At the r²SCAN+rVV10 level, the reaction BH3(g) + Cl* → BH2* + HCl(g) (exchange with a surface group; the two bonds swap partners) at a surface Si atom on Cl-covered Si(001)-2×1 (2.36 nm² cell) (remark: not checked against measurements) shows a forward barrier from the adsorbed state of 1.77 eV, a transition-state energy relative to the separated reactants of 1.56 eV, a reverse barrier height measured from the adsorbed product state of 1.28 eV and an effective barrier with desorption included (largest climb from any state to a later one along the reaction path) of 1.77 eV.
At the rev-vdW-DF2//r²SCAN+rVV10 level, the reaction [C5H4N]* + Ru(chd)(CO)3 → [C5H4N]Ru(chd)(CO)2* + CO (Ru(chd)(CO)3 = tricarbonyl(1,3-cyclohexadiene)ruthenium) at a full inhibitor layer of pyridine (bound by pyridine → C5H4N* + ½ H2; 4.5 per nm²) on TiN(100) (clean surface) (in-plane cell area 1.78 nm²) (remark: not checked against measurements; from a constrained structure, not a true saddle; its electronic state is in doubt) shows an activation energy E_a referenced to the adsorbed state of 6.59 eV.
At the rev-vdW-DF2//r²SCAN+rVV10 level, the reaction O-H* + BuCHCH2 → O-(BuCHCH2·H)* (BuCHCH2 = 1-hexene) on amorphous Al2O3 with 7.2 OH/nm² (in-plane cell area 1.11 nm²) (remark: r2SCAN+rVV10 missed its lab check on barriers; one patch of a glass that a learned potential made; the slab has a lower form) shows an activation energy E_a referenced to the adsorbed state of 1.45 eV and a transition-state energy relative to the separated reactants of 0.76 eV.
At the r²SCAN+rVV10 level, the reaction C3H9OSi* + H2O → C3H10OSi + OH* at a full inhibitor layer of methoxytrimethylsilane (bound by SiMe3(OMe) + H* → SiC3H9* + CH4O; 2.5 per nm²) on amorphous HfO2 with 6.7 OH/nm² (in-plane cell area 1.19 nm²) (remark: this method missed its lab check on layers' densities and losses; one patch of a glass that a learned potential made) shows an activation energy E_a referenced to the adsorbed state of 1.08 eV, a transition-state energy relative to the separated reactants of 0.07 eV, a reaction energy to the adsorbed products, relative to the separated reactants of -0.19 eV, a ΔE, separated reactants → separated products of 0.47 eV and an energy cost of desorbing the volatile by-product of 0.65 eV.
According to HSE06-D3(BJ)//r²SCAN+rVV10 with a ωB97M-V cluster correction, the etch step (*O)SiF3 + FNO(g) → *ONO + SiF4(g) (FNO breaking the last Si-O back bond; once the site has reacted with 1 HF) on a-SiO2 with 4.1 F atoms/nm² (Si site with initial Si-F bond lengths of 1.56, 1.57 and 1.57 Å and Si-O of 1.61 Å, cleavage of the 1.61 Å bond, 1.45 nm² surface cell) (remark: r2SCAN+rVV10 missed its lab check on barriers; a lower path may exist; one patch of a glass that a learned potential made; one site of one small amorphous model; the surface is metastable, as it has a lower form) has a forward barrier from the adsorbed state of 0.49 eV, a transition-state energy relative to the separated reactants of 0.32 eV and an activation energy of the reverse reaction starting from the adsorbed products of 0.56 eV.
At the ωB97M-V//r²SCAN+rVV10 level, the reaction Si-H* + SiMe3(NMe2) → Si-SiMe3* + HNMe2 (SiMe3(NMe2) = (dimethylamino)trimethylsilane) on Si0.5Ge0.5(100)-(2×1) slab with one H adsorbed on each atom of the surface dimers (in-plane cell area 1.22 nm²) (remark: r2SCAN+rVV10 missed its lab check on barriers; one random arrangement of the alloy) shows an activation energy E_a referenced to the adsorbed state of 1.28 eV and a transition-state energy relative to the separated reactants of 0.75 eV.
According to HSE06-D3(BJ)//r²SCAN+rVV10, the reaction N-H* + MoF6 → N-MoF5* + HF at a full inhibitor layer of acetic acid (bound by AcOH + NH2* → C2H3O2* + NH3; 4.3 per nm²) on a-Si3N4 surface bearing 4.3 NH2 groups and 4.3 NH groups per nm² (in-plane cell area 1.16 nm²) (remark: not checked against measurements; its edge-sharing tetrahedra may be unusually reactive; its electronic state is in doubt; one patch of a glass that a learned potential made; the slab has a lower form) has an activation energy E_a referenced to the adsorbed state of 0.99 eV.
According to rev-vdW-DF2//r²SCAN+rVV10, the reaction SiH2Cl* → SiHCl* + H* (decomposition of an adsorbed fragment; the group's H moves to a surface Ge atom that is bonded to its site, and its Si atom bonds to a surface Ge atom that is bonded to its site) at neighbouring atoms of two dimers in one row (Ge-SiH2Cl and Ge-Cl) on (001)-(2×1) surface of Ge, clean away from the reaction site (in-plane supercell area 2.56 nm²) (remark: r2SCAN+rVV10 missed its lab check on barriers; a state with two lone dangling bonds may have a lower, spin-polarized form) has an E_act, measured from the start of the reaction coordinate of 0.76 eV and a reverse reaction barrier of 0.25 eV.